[HISS] Si dangling bond (backed by two Si and one O) with added H near the interface of SiO2 on Si0.75Ge0.25(001) strained to Si, 0.8 Å deep in Si0.75Ge0.25, measured from interface 2 (remark: one site in one model; a lower structure may be missing; the same calculation in HSE06 missed its lab check): energy gain on capture of a free H atom (positive if bound) without change of the charge state 0 = 3.39 eV, binding energy with respect to free atomic hydrogen (positive if favorable) for a Fermi level at the Si0.75Ge0.25 valence band edge = 2.97 eV, H binding energy Eb (free-atom reference, positive if bound, EF at Si0.75Ge0.25 midgap) = 3.39 eV, Eb vs. free H atom (EF = Ec of Si0.75Ge0.25, > 0 if bound) = 3.39 eV
[DFT-r2SCAN] a Si dangling bond (backed by three N) with added H near the interface of Si3N4 on the polar faces of GaN, 1.0 Å into the amorphous Si3N4 from interface 2, the N face, (000-1), of GaN against Si3N4 (remark: one site in one model; a lower structure may be missing; a form with H as a separate proton is probably lower; not checked against measurements): energy gain on capture of a free H atom (positive if bound) without change of the charge state 0 = 3.97 eV, binding energy with respect to free atomic hydrogen (positive if favorable) for a Fermi level at the GaN valence band edge = 1.60 eV, H binding energy Eb (free-atom reference, positive if bound, EF at GaN midgap) = 2.78 eV
[DFT-HSE06] Si dangling bond plus H, back-bonded to two Si and one O, near the interface of an Al2O3/SiO2 stack on Si(001), d = 0.6 Å into Si, interface 1: upper Si(001)/SiO2 (remark: one site in one model; a lower structure may be missing; this method missed its lab check): energy gain on capture of a free H atom (positive if bound) without change of the charge state 0 = 3.62 eV, binding energy referenced to a single H atom in vacuum (p-type limit with EF at the Si VBM, positive for exothermic binding) = 3.42 eV, Eb vs. free H atom (EF at Si midgap, positive if bound) = 3.62 eV, dissociation energy to release a free H atom with the Fermi level at the CBM of Si (positive if bound) = 3.62 eV
[DFT-r2SCAN] V_O + H near the HfO2/GaN(0001) interface, GaN(0001)/a-HfO2, Ga face, interface 1, distance 0.8 Å into a-HfO2 (remark: one site in one model; includes a wider rearrangement of the stack; not checked against measurements): energy gain on capture of a free H atom (positive if bound) without change of the charge state +1 = 3.62 eV, energy gain on capture of a free H atom (positive if bound) without change of the charge state 0 = 1.32 eV, energy gain on capture of a free H atom (positive if bound) without change of the charge state -1 = 2.81 eV, Eb vs. free H atom (EF = Ec of GaN, > 0 if bound) = 2.73 eV
[HISS] N_O-H complex near the a-HfO2/a-InGaZn4O7 interface, 2.7 Å deep in a-InGaZn4O7, measured from interface 1 (remark: one site in one model; includes a wider rearrangement of the stack; an unsure charge correction; its depth differs with its charge; the passivant doesn't stay bonded at the defect; not checked against measurements): energy gain on capture of a free H atom (positive if bound) without change of the charge state +5 = 4.76 eV, energy gain on capture of a free H atom (positive if bound) without change of the charge state +4 = 3.91 eV, energy gain on capture of a free H atom (positive if bound) without change of the charge state +3 = 1.89 eV
[DFT-HSE06] V_Si–H complex near the a-SiO2/a-InGaZnO4 interface, 1.8 Å deep in a-SiO2, measured from interface 1 (remark: one site in one model; includes a wider rearrangement of the stack; a broken-symmetry spin state; not checked against measurements): energy gain on capture of a free H atom (positive if bound) without change of the charge state +2 = 4.21 eV
[DFT-HSE06] P on Si's site with added H near the interface of HfO2/SiO2 on Si(001), 3.1 Å into the Si from interface 1, the upper (001) face of Si against SiO2 (remark: one site in one model; not checked against measurements): energy gain on capture of a free H atom (positive if bound) without change of the charge state +1 = 0.86 eV
[DFT-r2SCAN] V_O + H near the Al2O3/Al0.25Ga0.75N(0001) interface, Al0.25Ga0.75N(0001)/a-Al2O3, Ga face, interface 1, distance 0.8 Å into a-Al2O3 (remark: one site in one model; a nearby site is lower; a lower state of another sort isn't counted; a lower structure may be missing; not checked against measurements): H binding energy Eb (free-atom reference, positive if bound, EF at Al0.25Ga0.75N midgap) = 3.22 eV
[DFT-HSE06] N on Si's site with added H near the interface of HfO2 on Si(001), 1.8 Å into the Si from interface 1, the upper (001) face of Si against HfO2 (remark: one site in one model; includes a wider rearrangement of the stack; its depth differs with its charge; not checked against measurements): energy gain on capture of a free H atom (positive if bound) without change of the charge state 0 = 4.94 eV, binding energy referenced to a single H atom in vacuum (p-type limit with EF at the Si VBM, positive for exothermic binding) = 4.04 eV, Eb vs. free H atom (EF at Si midgap, positive if bound) = 3.47 eV, dissociation energy to release a free H atom with the Fermi level at the CBM of Si (positive if bound) = 2.91 eV
[DFT-HSE06] germanium dangling bond back-bonded to three O atoms with an H atom added, near the interface of GeO2 on germanium(001), 3.6 Å deep in a-GeO2, measured from interface 2 (remark: one site in one model; a lower structure may be missing; not checked against measurements): binding energy referenced to a single H atom in vacuum (p-type limit with EF at the Ge VBM, positive for exothermic binding) = 3.51 eV, dissociation energy to release a free H atom with the Fermi level at the CBM of Ge (positive if bound) = 3.49 eV
[HISS] N dangling bond (backed by two Si) with added H near the interface of SiO2 on Si3N4 (model 2), 5.1 Å deep in a-Si3N4, measured from interface 1 (remark: one site in one model; a lower structure may be missing; not checked against measurements): energy gain on capture of a free H atom (positive if bound) without change of the charge state 0 = 5.00 eV, hydrogen binding energy (positive when bound, relative to the free atom) for EF at the top of the valence band of amorphous Si3N4 = 4.37 eV, dissociation energy for release of a free H atom, EF at midgap of a-Si3N4 = 4.01 eV, energy required to remove the H atom to a free atom, with the Fermi level at the CBM of amorphous Si3N4 = 1.37 eV
[DFT-HSE06] Si vacancy with added H near the interface of pseudomorphic Si0.5Ge0.5 on Si(001), 3.4 Å deep in Si, measured from interface 1 (remark: one site in one model; the defect moves or rebonds away from this site; not checked against measurements): energy gain on capture of a free H atom (positive if bound) without change of the charge state -1 = 3.01 eV
[DFT-HSE06] N_O-H complex near the a-Al2O3/a-InGa3Zn2O8 interface, 6.3 Å deep in a-InGa3Zn2O8, measured from interface 1 (remark: one site in one model; includes a wider rearrangement of the stack; its depth differs with its charge; not checked against measurements): energy gain on capture of a free H atom (positive if bound) without change of the charge state +2 = 3.74 eV
[DFT-HSE06] defect complex of an oxygen vacancy and an added hydrogen atom near the a-ZrO2/a-Al2O3 heterointerface, 0.1 Å deep in a-Al2O3, measured from interface 1 (remark: one site in one model; includes a wider rearrangement of the stack; not checked against measurements): energy gain on capture of a free H atom (positive if bound) without change of the charge state -1 = 2.51 eV, energy required to remove the H atom to a free atom, with the Fermi level at the CBM of amorphous ZrO2 = 2.51 eV
[HISS] C dangling bond (backed by three C) with added H near the interface of SiO2 on diamond(111), 0.9 Å into the diamond from interface 1 (remark: one site in one model; a lower structure may be missing; not checked against measurements): energy gain on capture of a free H atom (positive if bound) without change of the charge state 0 = 4.55 eV, binding energy (positive if bound) relative to a free H atom (Fermi level at the VBM of diamond) = 4.47 eV, binding energy (positive if bound) relative to a free H atom (Fermi level at mid-gap of diamond) = 4.55 eV, binding energy (positive if bound) relative to a free H atom (Fermi level at the CBM of diamond) = 2.26 eV